We ran PET-OMat-S (machine-learned potential) on intermetallic Rh4Ir [R-3m, no. 166] and found that its lowest optical phonon at the zone centre (negative if imaginary) is 75.60 cm⁻¹. We ran DFT-PBEsol on Al3NP2 [P3m1, no. 156] and found that its lowest optical phonon at the zone centre (negative if imaginary) is 86.39 cm⁻¹. When intermetallic NbPd3Zn2 [P4/mmm, no. 123] is calculated with PET-OMat-S (machine-learned potential), the lowest optical phonon at the zone centre (negative if imaginary) is 79.67 cm⁻¹. When In2Tl2Al3Sb7 (indium thallium aluminum antimonide) [R3m, no. 160] is calculated with PET-OMat-S (machine-learned potential), the lowest optical phonon at the zone centre (negative if imaginary) is 15.91 cm⁻¹.